First-principles data

Compound, System, Method, Remark, "Cl 2p3/2 BE (vs. E_vac of the adsorbate-free surface, one-point calibration to experiment) [eV]"
(-111)-oriented monoclinic HfO2 after surface hydroxylation (2.3 × 10¹⁴ terminal and 2.3 × 10¹⁴ bridging OH groups/cm²), "Cl atom (bonded to Nb, and to Hf of the surface; Cl-Nb 2.51 Å, Cl-surface Hf 2.61 Å) of intact adsorbed NbCl5, adsorbed at a surface density of 0.76 × 10¹⁴ per cm²", r²SCAN ΔSCF on r²SCAN+rVV10 geometries, "its lab check passed, but had no case like this; a bond of the surface opens", 204.07